At the DFT-r2SCAN level, NiRhCu3 [Cc] shows a volume of 11.8 Å^3/atom.